## reaction Ru(EtCp)2* → Ru(cyclo[C(CHCH3)CHCHCHCH])(EtCp)* + H* on Al-terminated RuAl(100) precovered with 6.2 CH3 per nm², 1.61 nm² cell
optB88-vdW//rev-vdW-DF2 results
remark: the same calculation in rev-vdW-DF2 missed its lab check on clean surfaces' barriers
transition-state energy relative to the adsorbed reactant: 1.66 eV
E_a,app (from the gas-phase reactant): 0.65 eV

## elementary step RuCl₂(CO)₃* → RuCl₂(CO)₂* + CO* on Ru(0001) at an Cl precoverage of 3.9 nm⁻², 1.02 nm² cell
optB88-vdW//rev-vdW-DF2 results
remark: the same calculation in rev-vdW-DF2 missed its lab check on clean surfaces' barriers; the layer rearranges into a higher form than its reference, and a lower one may exist; the saddle has no imaginary mode on a rigid slab
transition-state energy relative to the adsorbed reactant: 0.23 eV

## the reaction Mo(CH2CHCH2)4* → Mo(CH2CHCH2)3(CH2CHCH)* + H* on Mo(110) precovered with 9.1 NH per nm², 1.75 nm² cell
rev-vdW-DF2 results
remark: this method missed its lab check on clean surfaces' barriers; the layer rearranges into a higher form than its reference, and a lower one may exist; the layer has a lower arrangement that the search missed; a lower path may have been missed
transition-state energy relative to the adsorbed reactant: 0.91 eV

## surface dissociation of OH* to H* + O* on Ir(211) precovered by oxygen (9.1 atoms nm⁻²), 1.09 nm² cell
r2SCAN+rVV10//rev-vdW-DF2 results
remark: the same calculation in rev-vdW-DF2 missed its lab check on clean surfaces' barriers; the layer rearranges into a higher form than its reference, and a lower one may exist; the layer has a lower arrangement that the search missed; the search may have missed a lower arrangement of the layer
transition-state energy relative to the adsorbed reactant: 1.41 eV

## loss of one N atom from adsorbed N₂O to the Rh(111) surface, leaving NO* and N*, at a PF₃ precoverage of 3.0 per nm², 1.01 nm² cell
r2SCAN+rVV10//rev-vdW-DF2 results
remark: the same calculation in rev-vdW-DF2 missed its lab check on clean surfaces' barriers; the saddle is mainly another motion than the bond's breaking; the slab's lower magnetic state isn't used
transition-state energy relative to the adsorbed reactant: 0.21 eV
E_a,rev (from separately adsorbed products): 2.34 eV
E_a,app (from the gas-phase reactant): -0.43 eV
ΔΔE_TS (covered − clean, each vs. gas phase): 0.20 eV

## CH₃N(a) → CH₃(a) + N(a) on the Al-terminated (100) face of NiAl
rev-vdW-DF2 results
remark: this method missed its lab check
transition-state energy relative to the adsorbed reactant: 1.68 eV

## elementary step CH₂CHCH₂* + * → CH₂CCH₂* + H* on Pt(111)
RPBE//rev-vdW-DF2 results
transition-state energy relative to the adsorbed reactant: 0.89 eV

## reaction Ti(CH3CH(CH3)O)* → Ti(CH3C(CH3)O)* + H* on Si/Ti-terminated Ti5Si3(0001)
RPBE//rev-vdW-DF2 results
remark: the program warned about an electronic state
transition-state energy relative to the adsorbed reactant: 0.60 eV